Computed values

Formula & System & Method & Remark & Adsorption energy prior to reaction (negative values indicate binding) [eV] & ΔE_rxn (separated reactants → separated products) [eV] & Energy of reaction ΔEr at the most favourable site studied (reactants and products both separated) [eV] & Energy change on going from infinitely separated reactants to surface-bound products, before any desorb [eV] & E_des of the gas-phase product [eV] \\
\hline
α-cristobalite SiO2(101) with a single-silanol surface concentration of 4.9 × 10¹⁴ cm⁻² & reaction O-Si(SiCl3)Cl2* + OH → O-Si(SiCl3)Cl(OH)* + Cl (ligand's substitution by a radical; following O-H* + Si2Cl6 → O-Si(SiCl3)Cl2* + HCl; the grafted Si is bonded to one O of the surface; SiCl3 = trichlorosilyl), lateral cell size 1.63 nm² & rev-vdW-DF2//r2SCAN+rVV10 & not checked against measurements & -0.37 & -0.84 & -1.05 & -1.22 & 0.38 \\